Simulation summary

According to HSE06, orthorhombic ordered Ba₀.₅Ca₀.₅Mo₂O₄ (space group No. 38) (+3.6% strain along the [001] axis, no transverse cell relaxation) has a calculated VBM–CBM gap of 0.00 eV.

At the HSE06 level, Cd2SSe (space group I41/amd) (-0.75% biaxial strain in the (001) plane) shows a calculated VBM–CBM gap of 0.62 eV.